Simulation summary

crystal	symmetry	theory	result
La6PTe3S2	C2/m	r2SCAN+rVV10	field gradient Vzz (P) 0.25 ×10²¹ V/m²; field gradient's asymmetry (P) 0.03; field gradient Vzz (S) 0.05 ×10²¹ V/m²; field gradient's asymmetry (S) 0.10; quadrupole coupling size (S) 0.088 MHz; highest NQR line (S) 0.044 MHz
CaGa2Al4	P42/mnm	r²SCAN	field gradient Vzz (Ca) 0.42 ×10²¹ V/m²; field gradient's asymmetry (Ca) 0.06; quadrupole coupling size (Ca) 0.419 MHz; highest NQR line (Ca) 0.090 MHz; field gradient Vzz (Ga) -1.14 ×10²¹ V/m²; field gradient's asymmetry (Ga) 0.34
Ni4GaGe3	Cm	r²SCAN	field gradient Vzz (Ga) -11.6 ×10²¹ V/m²; field gradient's asymmetry (Ga) 0.23; quadrupole coupling size (Ga) 48.0 MHz; highest NQR line (Ga) 24.2 MHz
C13H9AgN4O3	Cc	r2SCAN+rVV10	field gradient Vzz (Ag) -12.5 ×10²¹ V/m²; field gradient's asymmetry (Ag) 0.87
IrZn4	Im-3m	r²SCAN	field gradient Vzz (Ir) 0.00 ×10²¹ V/m²; field gradient Vzz (Zn) -14.3 ×10²¹ V/m²; field gradient's asymmetry (Zn) 0.00; quadrupole coupling size (Zn) 42.1 MHz; highest NQR line (Zn) 12.6 MHz
NiAgZn2	R-3m	r²SCAN	field gradient Vzz (Ni) 1.85 ×10²¹ V/m²; field gradient's asymmetry (Ni) 0.00; quadrupole coupling size (Ni) 7.25 MHz; highest NQR line (Ni) 3.62 MHz; field gradient Vzz (Ag) 5.25 ×10²¹ V/m²; field gradient's asymmetry (Ag) 0.00
LiTlZrBr6	P-31c	r2SCAN+rVV10	field gradient Vzz (Li) 0.00 ×10²¹ V/m²; field gradient Vzz (Tl) -1.91 ×10²¹ V/m²; field gradient's asymmetry (Tl) 0.00; field gradient Vzz (Zr) -0.71 ×10²¹ V/m²; field gradient's asymmetry (Zr) 0.00; quadrupole coupling size (Zr) 3.01 MHz
VRhPt2	Amm2	r²SCAN	field gradient Vzz (Rh) 3.09 ×10²¹ V/m²; field gradient's asymmetry (Rh) 0.03
Pd8B2As	C2/m	r²SCAN	field gradient Vzz (B) -0.69 ×10²¹ V/m²; field gradient's asymmetry (B) 0.95; quadrupole coupling size (B) 0.678 MHz; highest NQR line (B) 0.387 MHz; field gradient Vzz (As) 3.21 ×10²¹ V/m²; field gradient's asymmetry (As) 0.45
K3Sc2UTe6	C2/m	r2SCAN+rVV10	field gradient Vzz (Sc) -0.23 ×10²¹ V/m²; field gradient's asymmetry (Sc) 0.32; quadrupole coupling size (Sc) 1.21 MHz; highest NQR line (Sc) 0.257 MHz
Y3AuAl3Ge2	P-62m	r²SCAN	field gradient Vzz (Ge) -10.7 ×10²¹ V/m²; field gradient's asymmetry (Ge) 0.00; quadrupole coupling size (Ge) 50.7 MHz; highest NQR line (Ge) 8.45 MHz
Cu2BS3	Cc	r²SCAN	field gradient Vzz (B) 0.46 ×10²¹ V/m²; field gradient's asymmetry (B) 0.99; quadrupole coupling size (B) 0.448 MHz; highest NQR line (B) 0.258 MHz
La4GaSeS2	P2/m	r2SCAN+rVV10	field gradient Vzz (Ga) 6.80 ×10²¹ V/m²; field gradient's asymmetry (Ga) 0.13; quadrupole coupling size (Ga) 28.1 MHz; highest NQR line (Ga) 14.1 MHz; field gradient Vzz (Se) 2.63 ×10²¹ V/m²; field gradient's asymmetry (Se) 0.97
Sr2MgPt7P3	I-4m2	r²SCAN	field gradient Vzz (Sr) 2.00 ×10²¹ V/m²; field gradient's asymmetry (Sr) 0.20; quadrupole coupling size (Sr) 14.8 MHz; highest NQR line (Sr) 2.45 MHz; field gradient Vzz (Mg) 0.02 ×10²¹ V/m²
KAgRe2O8	C2/m	r²SCAN	field gradient Vzz (K) -2.18 ×10²¹ V/m²; field gradient's asymmetry (K) 0.54; quadrupole coupling size (K) 3.17 MHz; highest NQR line (K) 1.66 MHz; field gradient Vzz (Ag) 7.32 ×10²¹ V/m²; field gradient's asymmetry (Ag) 0.99
RuOBrCl	Imm2	r2SCAN+rVV10	field gradient Vzz (Ru) -8.83 ×10²¹ V/m²; field gradient's asymmetry (Ru) 0.20; quadrupole coupling size (Ru) 98.2 MHz; highest NQR line (Ru) 29.2 MHz; field gradient Vzz (O) 2.99 ×10²¹ V/m²; field gradient's asymmetry (O) 0.05
ScZn4Ga	P6/mmm	r²SCAN	field gradient Vzz (Sc) -0.82 ×10²¹ V/m²; field gradient's asymmetry (Sc) 0.00; quadrupole coupling size (Sc) 4.37 MHz; highest NQR line (Sc) 0.936 MHz; field gradient Vzz (Zn) 5.85 ×10²¹ V/m²; field gradient's asymmetry (Zn) 0.00
Li2Mn3SnO8	Cmc21	r2SCAN+U	field gradient Vzz (Sn) 7.96 ×10²¹ V/m²; field gradient's asymmetry (Sn) 0.33
LuTi2Ga4	I4/mmm	r²SCAN	field gradient Vzz (Lu) 18.2 ×10²¹ V/m²; field gradient's asymmetry (Lu) 0.00; quadrupole coupling size (Lu) 1532 MHz; highest NQR line (Lu) 328 MHz; field gradient Vzz (Ti) -2.60 ×10²¹ V/m²; field gradient's asymmetry (Ti) 0.00
YAlGe	P-6m2	r²SCAN	field gradient Vzz (Ge) -2.03 ×10²¹ V/m²; field gradient's asymmetry (Ge) 0.00; quadrupole coupling size (Ge) 9.63 MHz; highest NQR line (Ge) 1.61 MHz
Hf5Ge3	P63/mcm	r²SCAN	field gradient Vzz (Ge) 6.89 ×10²¹ V/m²; field gradient's asymmetry (Ge) 0.65; quadrupole coupling size (Ge) 32.7 MHz; highest NQR line (Ge) 5.25 MHz
Sr2Ni2Zn	C2/c	r²SCAN	field gradient Vzz (Sr) 5.59 ×10²¹ V/m²; field gradient's asymmetry (Sr) 0.73; quadrupole coupling size (Sr) 41.2 MHz; highest NQR line (Sr) 6.56 MHz; field gradient Vzz (Ni) 2.26 ×10²¹ V/m²; field gradient's asymmetry (Ni) 0.60
Nb2CrRh	P4/mmm	r²SCAN	field gradient Vzz (Nb) 0.01 ×10²¹ V/m²; field gradient Vzz (Cr) 2.42 ×10²¹ V/m²; field gradient's asymmetry (Cr) 0.00; quadrupole coupling size (Cr) 8.78 MHz; highest NQR line (Cr) 4.39 MHz; field gradient Vzz (Rh) -6.67 ×10²¹ V/m²
K2AgAsBr6	R-3	r2SCAN+rVV10	field gradient Vzz (As) -0.22 ×10²¹ V/m²; field gradient's asymmetry (As) 0.00; quadrupole coupling size (As) 1.65 MHz; highest NQR line (As) 0.825 MHz; field gradient Vzz (Br) 34.3 ×10²¹ V/m²; field gradient's asymmetry (Br) 0.03
Rb2KUO4	C2/m	r2SCAN+U	field gradient Vzz (Rb) -7.28 ×10²¹ V/m²; field gradient's asymmetry (Rb) 0.24; quadrupole coupling size (Rb) 23.5 MHz; highest NQR line (Rb) 11.9 MHz; field gradient Vzz (K) -5.30 ×10²¹ V/m²; field gradient's asymmetry (K) 0.48
NaBaNbS4	P21/c	r2SCAN+rVV10	field gradient Vzz (Na) 0.64 ×10²¹ V/m²; field gradient's asymmetry (Na) 0.29; quadrupole coupling size (Na) 1.62 MHz; highest NQR line (Na) 0.821 MHz; field gradient Vzz (Ba) -5.55 ×10²¹ V/m²; field gradient's asymmetry (Ba) 0.63
CsTl2ScF6	P21/c	r²SCAN	field gradient Vzz (Cs) -12.1 ×10²¹ V/m²; field gradient's asymmetry (Cs) 0.35; quadrupole coupling size (Cs) 1.00 MHz; highest NQR line (Cs) 0.212 MHz; field gradient Vzz (Tl) -2.60 ×10²¹ V/m²; field gradient's asymmetry (Tl) 0.72
Sr2Rh4PdSb3	P-4m2	r²SCAN	field gradient Vzz (Sr) 1.41 ×10²¹ V/m²; field gradient's asymmetry (Sr) 0.91; quadrupole coupling size (Sr) 10.4 MHz; highest NQR line (Sr) 1.62 MHz; field gradient Vzz (Pd) 0.26 ×10²¹ V/m²; field gradient's asymmetry (Pd) 0.00
C4H14F6N8S2Si	P-1	r2SCAN+rVV10	field gradient Vzz (Si) 0.96 ×10²¹ V/m²; field gradient's asymmetry (Si) 0.90; field gradient Vzz (S) 21.4 ×10²¹ V/m²; field gradient's asymmetry (S) 0.71; quadrupole coupling size (S) 35.9 MHz; highest NQR line (S) 19.4 MHz
Li6AuSn	R-3m	r²SCAN	field gradient Vzz (Sn) 2.77 ×10²¹ V/m²; field gradient's asymmetry (Sn) 0.00
Ti4ZnC3	P63/mmc	r²SCAN	field gradient Vzz (Zn) -10.2 ×10²¹ V/m²; field gradient's asymmetry (Zn) 0.00; quadrupole coupling size (Zn) 30.2 MHz; highest NQR line (Zn) 9.05 MHz
CaYAg3	Cmcm	r²SCAN	field gradient Vzz (Ca) 0.60 ×10²¹ V/m²; field gradient's asymmetry (Ca) 0.30; quadrupole coupling size (Ca) 0.594 MHz; highest NQR line (Ca) 0.126 MHz; field gradient Vzz (Y) -1.69 ×10²¹ V/m²; field gradient's asymmetry (Y) 0.20